LAK on r²SCAN geometries predicts that an O atom (bonded to 3 In; 3.40 Å from the defect) at an O vacancy (charge +2; the missing O was bonded to 2 In, 1 Ga and 1 Zn; nearest metals Zn at 2.0 Å, Ga at 2.4 Å, In at 2.4 Å, In at 2.4 Å and Zn at 3.2 Å) in amorphous InGaZnO_x (In/Ga/Zn molar ratio 2/1/2) (remark: such values missed their lab check; a learned potential made the glass; includes a lasting rearrangement of the glass) has a ¹⁷O quadrupole coupling constant (C_Q) of 4.39 MHz.

HSE06 on r²SCAN geometries predicts that 3C-SiC (space group F-43m) doped with 1.5×10²¹ cm⁻³ As occupying 3.12% of the Si sites (periodic dopants in the neutral charge state, lattice vectors of the r2SCAN-relaxed undoped host, spin-orbit effects omitted) (remark: not checked against measurements) has an EF relative to the CB edge of 0.656 eV.

RPBE-D3//r²SCAN+rVV10 predicts that AlCl3 at the mono-H-terminated Ge(110) surface, one H per topmost Ge (not dissociated, surface concentration 0.74E14 cm-2) (remark: not checked against measurements) has an adsorption energy using one-half the total energy of free Al2Cl6 as the zero of -0.19 eV.

PBEsol gives Al ad-cluster of 2 atoms on Ru(0001) (minimum-energy configuration found, non-reacted with the surface) (remark: the same calculation in r2SCAN+rVV10 missed its lab check) an energy gain per atom on clustering of isolated adatoms (positive if clustering is favorable) of 0.00 eV, an energy cost of splitting off one atom as an isolated adatom of 0.01 eV, an excess energy per atom relative to the bulk metal of -0.70 eV and a per-atom atomization energy of the supported cluster, to free atoms and the bare surface of 4.50 eV.

rev-vdW-DF2 predicts that Ni(iPr-amd)2 adsorbed on Ni/Si-terminated NiSi(111) precovered with 2.6 H per nm² (1.54 nm² cell, iPr-amd: N,N'-diisopropylacetamidinate) (remark: the surface itself rearranges; the layer rearranges into a higher form than its reference, and a lower one may exist) has a max. C-N bond length (adsorbate) of 1.50 Å.

r²SCAN gives an O atom (bonded to 2 In and 1 Ga; 2.76 Å from the defect) at an O vacancy holding one H (charge -1; as H on metal; the missing O was bonded to 3 In and 1 Ga; nearest metals In at 1.8 Å, In at 2.4 Å, Ga at 2.6 Å, In at 3.5 Å and In at 3.6 Å) in amorphous InGaZnO_x (In/Ga/Zn molar ratio 2/1/1) (remark: not checked against measurements; a learned potential made the glass; it may ionize in a larger cell; metals trap two of the electrons, and in HSE06 such forms are almost never as stable as charge +1; includes a lasting rearrangement of the glass; without the cell's charged background, about 0.2 eV higher per unit of positive charge; with the core hole its sign may differ) an initial-state O 1s binding energy relative to the average for oxygen in the defect-free film of -0.08 eV and an initial-state O 1s core-level shift (CLS) from the same atom's binding energy in the pristine structure of -0.01 eV.

r²SCAN + T-matrix and Boltzmann transport gives the point defect Te_P in zinc blende indium(III) phosphide ([defect] = 1×10²⁰ cm⁻³, q = +1, ignoring scattering from mobile carriers) (remark: this method missed its lab check on dopants that give free carriers) an average mass-only phonon-defect scattering rate at 0.5 THz of 0.038 ns⁻¹, an average mass-only phonon-defect scattering rate at 1 THz of 1.0 ns⁻¹, an average mass-only phonon-defect scattering rate at 1.5 THz of 17 ns⁻¹, an average mass-only phonon-defect scattering rate at 2 THz of 18 ns⁻¹ and an average mass-only phonon-defect scattering rate at 3 THz of 8.0 ns⁻¹.

transition-state theory on r²SCAN+rVV10 predicts that the reaction Cl* + H* → HCl(g) (recombinative desorption) at neighbouring atoms of two dimers in one row (Si-Cl and Si-H) on otherwise H-covered Ge(001)-2×1, with its top layer of Si (2.56 nm² cell) (remark: this method missed its lab check on barriers; a state with two lone dangling bonds may have a lower, spin-polarized form; the products lie above the transition state; the saddle may be that of another motion) has a log10 k (k in s⁻¹) at 300 °C of -12.3, a log10 k (k in s⁻¹) at 400 °C of -8.4 and a log10 k (k in s⁻¹) at 500 °C of -5.6.

HSE06 predicts that interstitial N next to interstitial O in diamond cubic Si [Fd-3m] (charge 0, spin 1/2, about Cs symmetry, nucleus: Si with 1 O at 1.64 Å, 1 N at 1.74 Å and 2 Si at 2.32 to 2.33 Å, 2.94 Å from the atom with the most spin) (remark: this charge is never the stable one; the isotropic part lacks core polarization) has a ²⁹Si Fermi contact term of -30.9 MHz and an anisotropic ²⁹Si hyperfine constant b (A∥ = a + 2b) of -2.07 MHz.

r²SCAN gives a Zn atom (with a share of the trapped electrons; neighbours O at 1.91, 1.94 and 2.07 Å; nearest metal In at 2.66 Å; 1.99 Å from the defect) at an O vacancy holding one H (charge -1; as H on metal; the missing O was bonded to 1 In and 3 Zn; nearest metals In at 1.6 Å, In at 1.8 Å, Zn at 2.0 Å, Zn at 3.6 Å and In at 3.9 Å) in a-InGaZnO4 cooled at a rate of 270 × 10¹² K/s (remark: such values missed their lab check; a learned potential made the glass; metals trap two of the electrons, and in HSE06 such forms are almost never as stable as charge +1; includes a lasting rearrangement of the glass; the sign means little, as η is near 1) an electric quadrupole interaction constant C_Q(⁶⁷Zn) of 15.9 MHz and a ηQ of 1.

ωB97X-D3(BJ) gives gaseous WF3Cl2 (name: dichlorotrifluorotungsten) a minimum stockholder (Hirshfeld) spin population at an individual F atom of 0.01, a highest fluorine atomic spin population (Hirshfeld) of 0.08, a minimum stockholder (Hirshfeld) spin population at an individual Cl atom of 0.08 and a highest chlorine atomic spin population (Hirshfeld) of 0.09.

ωB97M-V//r²SCAN+rVV10 gives the reaction W(CO)6 → W(CO)5* + CO at a full inhibitor layer of aniline (bound by aniline + OH* → C6H6N* + H2O; 4.5 per nm²) on a-Al2O3 slab with 7.2 surface OH per nm² (1.11 nm² of surface per supercell) (remark: not checked against measurements; from a constrained structure, not a true saddle; one patch of a glass that a learned potential made; the slab has a lower form) a ΔE‡ relative to the separated reactants of 6.74 eV, a transition-state energy relative to the adsorbed state of 7.15 eV and a ΔE‡ shift of the TS level by the inhibitor (inhibited − uninhibited, best site on each) of 6.16 eV.

DD-PBE0 predicts that one F atom replacing one O atom in amorphous In-Ga-Zn oxide (In:Ga:Zn atomic ratio 4:2:3) (O site with d(O–Ga) = 1.83 Å, d(O–Zn) = 2.03 Å, d(O–In) = 2.18 Å in the defect-free cell) (remark: a learned potential made the glass; not checked against measurements; one site in one model) has an E_CBM - E(+1/-1) of -0.75 eV.

r²SCAN on r²SCAN+rVV10 geometries gives a surface O atom (bonded to 3 Hf, and to Mo of the adsorbate; 1.3 Å below the adsorbate-free surface's top heavy atom) beside the adsorbed product of the step O-H* + Mo(NtBu)2(NMe2)2 → O-Mo(NtBu)2(NMe2)* + HNMe2 on hydroxylated (-111) face of monoclinic-phase HfO2 bearing 2.3 terminal and 2.3 bridging OH groups per square nanometer (0.76 nm⁻² coverage) (remark: the product may have lower forms) an atoms-in-molecules (AIM) charge on O in the ground state of -1.34 e and a Bader charge on O in the core-hole state, including the charge of the hole of -0.83 e.

HSE06 gives vacant Se site in free-standing monolayer 2H-WSe2 (remark: not checked against measurements) a neutral defect formation energy relative to bulk Se of 2.91 eV, a formation energy in charge state 0 with the chemical potentials at the W-rich limit of 1.94 eV and a formation energy in charge state 0 with the chemical potentials at the Se-rich limit of 2.91 eV.

LC-ωPBE-D3(BJ)/SMD//B3LYP-D4 gives Si-Ge bond breaking by OH⁻(aq) in SiGe modeled as a SiH(SiH3)2-GeH3 cluster (3 extra explicit H2O, [etchant] = 1 M, associative pathway) (remark: this method missed its lab check; the change with temperature is unreliable; ωB97M-V's barriers for Ge and SiGe are far above those from measured etch rates) a per-bond log10 TST rate (rate in s⁻¹) for 1 M etchant at T = 80 °C of -0.4.

r²SCAN+rVV10 predicts that the reaction SiMe3(NMe2) → SiC5H15N(H)* (in which the surface's O-H bond parts, with what it took from the surface in brackets; SiMe3(NMe2) = (dimethylamino)trimethylsilane) on native-oxide model for ruthenium consisting of a disordered RuO2 layer on Ru(0001) with 3.8 OH per square nanometre (1.57 nm² of surface per supercell) (remark: one patch of a glass that a learned potential made) has a N-H distance of the bond formed in the reaction, in the product geometry of 1.05 Å.

r²SCAN+rVV10 on r²SCAN geometries predicts that an extra Mg atom in organosilicate glass (SiCOH) with one methyl group to each Si (Fermi energy at midgap) (remark: not checked against measurements; the glass is a bond-switching model) has an equilibrium charge state of 2 e.

PBE0-D3(BJ)//ωB97X-D3(BJ) predicts that electron-impact production of H⁺ from gaseous LiH with neutral Li and 2 free electrons in the final state (remark: not checked against measurements) has a thermodynamic threshold energy at 0 K of 15.80 eV.

HISS predicts that interstitial F in non-crystalline In-Zn oxide of metal ratio In:Zn = 1:3 (fluoride site at q = -1, bond lengths F–Zn 2.04 and 2.11 Å, F–In 2.56 Å, EF at the CBM, relative to ½F2) (remark: a learned potential made the glass; not checked against measurements; one site in one model) has a ΔEf (charge -1) of -3.95 eV.

DD-r²SCAN gives a nearest-neighbor P_Si–H_i pair in β-silicon nitride (total spin moment of 1 μB in the -1 charge state and 0 μB in the -2 charge state) (remark: it has rearranged away from the named sites; one charge is never the lowest (negative U); such barriers missed their lab check, and real ones can be far lower) a classical electron trapping barrier from configuration-coordinate potential energy curves, defect charge -1 before capture of 0.27 eV, an activation barrier for capture of an electron at charge -1, Marcus model of 0.15 eV and a nonradiative hole capture barrier in the Marcus approximation, charge state -2 before capture of 2.30 eV.

RPBE//rev-vdW-DF2 predicts that the elementary step H2O* → OH* + H* on O-covered Ir(111) with 5.8 preadsorbed O atoms per nm² (slab area 1.03 × 10⁻¹⁴ cm² per cell) has an intrinsic activation energy of the surface step, from the adsorbed reactant of 1.11 eV, an Ea,rev (from separately adsorbed products) of 0.58 eV and a ΔETS relative to the clean surface (gas-phase reference for both) of 0.06 eV.

ωB97X-D3(BJ) predicts that gaseous WF4(OH) (name: tetrafluoro(hydroxo)tungsten) has a highest fluorine atomic spin population (Hirshfeld) of 0.07 and a sum of Hirshfeld spin populations on O and H of the hydroxo ligand of 0.06.

optB88-vdW//rev-vdW-DF2 gives Rh(acac)3 adsorbed on Rh(111) precovered with 0.6 acac per nm² (1.57 nm² cell, acac: acetylacetonate) (remark: the same calculation in rev-vdW-DF2 missed its lab check on clean surfaces) a surface binding energy of the adsorbate, Eb (negative if bound) of -2.65 eV and a coverage-induced change in adsorption energy from the clean surface (positive if weaker) of -0.13 eV.